First-principles data

r2SCAN predicts that a (001)-oriented TcSr2O4 surface (space group I4/mmm) (film thickness 12.8 Å) has a surface energy per unit area of 0.82 J m-2.
WC predicts that a (001)-oriented BiLi9Sb2 surface (space group Immm) (film thickness 6.9 Å) (remark: doubtful: it includes the strain energy of another functional's geometry) has a surface energy per unit area of 0.73 J m-2.